Calculations on flat, uncovered fcc-Cu(511) surface without adsorbates (single primitive cell in the surface plane, no lateral supercell) with DFT-r2SCAN yield an outermost interlayer spacing change (+ expansion, − contraction) of -11.1 %.
With DFT-r2SCAN, we obtain for AuAl (P21/m) (001) plane, Al-terminated, no roughness or adsorbates (cut with its top layer 1.02 Å above the next (Au) layer, primitive surface cell, cell with β = 92°) an outermost interlayer spacing change (+ expansion, − contraction) of -9.2 %.